DFT results

Formula	Functional	Energy relative to the starting structure [eV]
Si: the Si(001) surface with 1 C, 2 Cl and 1 Si added, structure 68f52f	r2SCAN meta-GGA	-2.30